Calculated properties

We ran GGA-PBEsol on TiNbB4 [Immm] and found that its computed band gap is 0.00 eV. As measured, In2O3 (R-3c) has an optical gap of 3.7 eV (corundum (α)). We ran HSE06@PBE on corundum-type In2O3 [R-3c, #167] and found that its computed band gap is 2.65 eV.